Computed values

[r²SCAN] RbAu2In2 (C2/m): intensity reflection coefficient at 450 nm = 52 %, intensity reflection coefficient at 550 nm = 53 %, intensity reflection coefficient at 633 nm = 60 %, intensity reflection coefficient at 650 nm = 63 %
[r²SCAN] La2Ag4Ga3Al (P-4m2): intensity reflection coefficient at 450 nm = 50 %, intensity reflection coefficient at 550 nm = 55 %, intensity reflection coefficient at 633 nm = 60 %, intensity reflection coefficient at 650 nm = 60 %
[r²SCAN] Ti6Ge2Sb (P-62m): intensity reflection coefficient at 450 nm = 50 %, intensity reflection coefficient at 550 nm = 40 %, intensity reflection coefficient at 633 nm = 57 %, intensity reflection coefficient at 650 nm = 58 %
[r2SCAN+rVV10] Ce3GaBr3 (Pm-3m): intensity reflection coefficient at 450 nm = 30 %, intensity reflection coefficient at 550 nm = 31 %, intensity reflection coefficient at 633 nm = 40 %, intensity reflection coefficient at 650 nm = 41 %
[r²SCAN] BaSrZn2 (P4/mmm): intensity reflection coefficient at 450 nm = 65 %, intensity reflection coefficient at 550 nm = 62 %, intensity reflection coefficient at 633 nm = 61 %, intensity reflection coefficient at 650 nm = 61 %
[r²SCAN] ScNi2Al5 (Immm): intensity reflection coefficient at 450 nm = 56 %, intensity reflection coefficient at 550 nm = 62 %, intensity reflection coefficient at 633 nm = 61 %, intensity reflection coefficient at 650 nm = 61 %
[r²SCAN] Mg6PdSb2 (P-62m): intensity reflection coefficient at 450 nm = 49 %, intensity reflection coefficient at 550 nm = 49 %, intensity reflection coefficient at 633 nm = 52 %, intensity reflection coefficient at 650 nm = 52 %
[r²SCAN] Ta5Ge3C (P63/mcm): intensity reflection coefficient at 450 nm = 48 %, intensity reflection coefficient at 550 nm = 54 %, intensity reflection coefficient at 633 nm = 55 %, intensity reflection coefficient at 650 nm = 57 %
[r²SCAN] CuAgZn6 (Pmm2): intensity reflection coefficient at 450 nm = 70 %, intensity reflection coefficient at 550 nm = 62 %, intensity reflection coefficient at 633 nm = 56 %, intensity reflection coefficient at 650 nm = 54 %
[r²SCAN] Cu12ZnAl3 (P4/mmm): intensity reflection coefficient at 450 nm = 49 %, intensity reflection coefficient at 550 nm = 48 %, intensity reflection coefficient at 633 nm = 89 %, intensity reflection coefficient at 650 nm = 91 %
[r²SCAN] Y2Pd3Ga4Al (P-4m2): intensity reflection coefficient at 450 nm = 42 %, intensity reflection coefficient at 550 nm = 54 %, intensity reflection coefficient at 633 nm = 64 %, intensity reflection coefficient at 650 nm = 64 %
[r²SCAN] Cr2Pt6B (Fm-3m): intensity reflection coefficient at 450 nm = 59 %, intensity reflection coefficient at 550 nm = 65 %, intensity reflection coefficient at 633 nm = 62 %, intensity reflection coefficient at 650 nm = 62 %
[r²SCAN] BaLaGa (P4/nmm): intensity reflection coefficient at 450 nm = 63 %, intensity reflection coefficient at 550 nm = 51 %, intensity reflection coefficient at 633 nm = 50 %, intensity reflection coefficient at 650 nm = 51 %
[r²SCAN] TaNb2Mn (P4/mmm): intensity reflection coefficient at 450 nm = 54 %, intensity reflection coefficient at 550 nm = 57 %, intensity reflection coefficient at 633 nm = 62 %, intensity reflection coefficient at 650 nm = 63 %
[r²SCAN] YScPd2Al4 (Amm2): intensity reflection coefficient at 450 nm = 49 %, intensity reflection coefficient at 550 nm = 55 %, intensity reflection coefficient at 633 nm = 56 %, intensity reflection coefficient at 650 nm = 57 %
[r²SCAN] CaMgNi2Ge2 (P-3m1): intensity reflection coefficient at 450 nm = 34 %, intensity reflection coefficient at 550 nm = 47 %, intensity reflection coefficient at 633 nm = 56 %, intensity reflection coefficient at 650 nm = 57 %